First-principles data

RuCu8Al3 (P3m1, trigonal), gold substituting for copper (AuCu) (site 1 of 8), 12.5% Au by vdW-DF3-opt2 => density of states within about 0.4 eV of the Fermi level 0.399 states/eV per atom
Sc6MnGa5 (Immm), (001) surface, 6.9 Å film by HISS => density of states within about 0.2 eV of the Fermi level 0.401 states/eV per atom
SrAu3Sn3 (Pmmn, orthorhombic), (010) surface plane, 11.2 Å film by r2SCAN => surface energy 0.72 J/m²
SrNa2SeS (C2/m, monoclinic) by SevenNet-0 (machine-learned potential) => bulk modulus 32 GPa
MgNi2IrO6 (R3, rhombohedral), cobalt substituting for nickel (CoNi) (site 1 of 2), 1 in 8 by r2SCAN (remark: doubtful) => lattice constant a 5.014 Å, lattice constant c 13.64 Å, mean distance from the doped site to its 6 nearest neighbours 1.929 Å, change in volume per atom -0.286 %
Al6P5As (C222, orthorhombic), zinc substituting for aluminum (ZnAl) (next to 1 As and 3 P), 1 in 24 by LDA (remark: doubtful: it includes the strain energy of another functional's geometry) => substitution energy 1.61 eV
Rb2PbO3 (Pnma, orthorhombic) by HSE03 => computed band gap 2.55 eV
Sn3GeO8 (Cm), neutral Ge interstitial, 36-atom cell, from the pure elements by r²SCAN+D3(BJ) (remark: doubtful: it includes the strain energy of another functional's geometry) => defect formation energy 1.37 eV
LaRh6Si3Sb (P-6m2, hexagonal), aluminum substituting for silicon (AlSi), 1 in 9 by HSE06 => substitution energy 0.16 eV
AcOBr (P4/nmm, tetragonal), neutral vacant oxygen site (VO), 24-atom cell, from the pure elements by LDA (remark: doubtful: it includes the strain energy of another functional's geometry) => defect formation energy 7.15 eV
Sc5CuZn4 (P4/mmm, tetragonal), neutral vacant scandium site (VSc) (site 3 of 3), 40-atom cell by MVS => density of states within about 0.4 eV of the Fermi level 0.675 states/eV per atom
YMnPdSi2 (I-4m2, tetragonal) by HSE06 (remark: doubtful: it includes the strain energy of another functional's geometry) => energy of formation -0.49 eV per atom